DFT results

Compound & Space group & System & Theory & Result \\
\hline
orthorhombic intermetallic MgPd$_{2}$Sn$_{2}$ & Pmmn & (010) face & RPBE & E$_{ad}$ of H using RPBE -0.13 eV; ΔE_OH* (RPBE) -0.73 eV; E$_{ads}$(H) − E$_{ads}$(OH) (RPBE) 0.60 eV \\
hexagonal PrNi$_{4}$B (praseodymium nickel boride) & P6/mmm & (0001) face & RPBE & E$_{ad}$ of H using RPBE -0.73 eV \\
hexagonal Y$_{2}$Ni$_{12}$As$_{7}$ (yttrium nickel arsenide) & P$\bar{6}$ & (10$\bar{1}$0) face & RPBE & E$_{ad}$ of H using RPBE -0.65 eV; E$_{ad}$ of S using RPBE -2.01 eV; RPBE adsorption energy difference E$_{ads}$(H) − E$_{ads}$(S) 1.36 eV \\
rhombohedral intermetallic Fe$_{7}$Pt$_{6}$ & R$\bar{3}$m & (0001) face & RPBE & E$_{ad}$ of H using RPBE -0.48 eV \\
Cu3SbSe4 & I-42m & (102) surface & RPBE & E$_{ad}$ of H using RPBE -0.17 eV; ΔE_OH* (RPBE) 0.68 eV; E$_{ads}$(H) − E$_{ads}$(OH) (RPBE) -0.85 eV \\
hexagonal InZr$_{3}$N$_{2}$ (indium zirconium nitride) & P6$_{3}$/mmc & (0001) face, slab: large & RPBE & E$_{ad}$ of H using RPBE -1.31 eV \\
tetragonal ordered Ni$_{3}$Ge$_{0.5}$Si$_{0.5}$ & P4/mmm & (112) face, slab: large & RPBE & E$_{ad}$ of H using RPBE -0.80 eV; ΔE_CO* (RPBE) -1.86 eV; E$_{ads}$(H) − E$_{ads}$(CO) (RPBE) 1.06 eV \\
FePd5 & Cmmm & (131) surface, slab: large & RPBE & E$_{ad}$ of H using RPBE -0.35 eV; E$_{ad}$ of S using RPBE -1.26 eV; RPBE adsorption energy difference E$_{ads}$(H) − E$_{ads}$(S) 0.91 eV \\
tetragonal intermetallic Nb$_{3}$Cu$_{2}$ & I4/mmm & (110) face, slab: large & RPBE & E$_{ad}$ of H using RPBE -0.97 eV; E$_{ad}$ of N using RPBE -2.18 eV; RPBE adsorption energy difference E$_{ads}$(H) − E$_{ads}$(N) 1.217 eV \\
AlB2-type calcium disilicide & P6/mmm & (10$\bar{1}$1) face & RPBE & E$_{ad}$ of H using RPBE -0.12 eV \\
tetragonal intermetallic NiZnAl$_{4}$ & I4/mcm & (110) face, slab: large & RPBE & E$_{ad}$ of H using RPBE -0.32 eV; E$_{ad}$ of N using RPBE -0.79 eV; RPBE adsorption energy difference E$_{ads}$(H) − E$_{ads}$(N) 0.47 eV \\
orthorhombic intermetallic Ni$_{2}$Pt$_{3}$ & Cmmm & (511) face, slab: large & RPBE & E$_{ad}$ of H using RPBE -0.39 eV; E$_{ad}$ of S using RPBE -1.507 eV; RPBE adsorption energy difference E$_{ads}$(H) − E$_{ads}$(S) 1.12 eV \\
rhombohedral ordered Hf$_{0.375}$Zr$_{0.625}$N & R$\bar{3}$m & (01$\bar{1}$2) face & RPBE & E$_{ad}$ of H using RPBE -0.25 eV \\
rocksalt scandium nitride & - & (100) face & RPBE & E$_{ad}$ of H using RPBE 0.05 eV \\
cubic W$_{2}$Co$_{21}$B$_{6}$ (tungsten cobalt boride) & Fm$\bar{3}$m & (111) face & RPBE & E$_{ad}$ of H using RPBE -0.61 eV; ΔE_CH$_{3}$* (RPBE) 0.67 eV; E$_{ads}$(H) − E$_{ads}$(CH$_{3}$) (RPBE) -1.28 eV \\
Fe3TmSi2 & No. 191 & (20-21) surface & RPBE & E$_{ad}$ of H using RPBE -0.71 eV; ΔE_CH$_{3}$* (RPBE) 0.32 eV; E$_{ads}$(H) − E$_{ads}$(CH$_{3}$) (RPBE) -1.03 eV \\